Calculated properties

LDA on r2SCAN+rVV10 geometries run on a free-standing (111) film of 6 cation layers cut from monoclinic (P21/c) ZrO2, bare, doped with 1 Si for Zr per 49 Å² cell, dopants in the outermost cation layer (remark: not checked against measurements) finished: solution energy with α-cristobalite consumed and monoclinic ZrO2 released = 0.242 eV per Si, change in E_vac(dopant side) − E_vac(far side) due to doping = 0.31 eV
r2SCAN+rVV10 run on a free-standing (001) film of 6 cation layers cut from antipolar orthorhombic (Pbca) HfO2, indexed on a 10.0 × 5.2 × 5.0 Å cell, bare, doped with 1 Si for Hf per 52 Å² cell, dopants in the outermost cation layer (remark: not checked against measurements) finished: solution energy with α-cristobalite consumed and monoclinic HfO2 released = -0.431 eV per Si, change in E_vac(dopant side) − E_vac(far side) due to doping = -1.34 eV